Calculated properties

HSE06+D3 predicts that AlSbSe (#11) has a mean bond length between the Sb site and its 3 nearest neighbours of 2.765 angstrom.